Computed values

We ran DFT (r2SCAN) on a neutral Cu interstitial in SnGe2Si5 [P-42m] (32-atom cell) and found that its maximum change in position of a host atom is 0.050 Å.
We ran r2SCAN+SOC on substitutional Sn on the Al site in V2Ir3Al [P4/mmm] (site fraction 1/4) and found that its density of states N(E) averaged over approximately EF ± 0.4 eV is 0.774 states/eV per atom.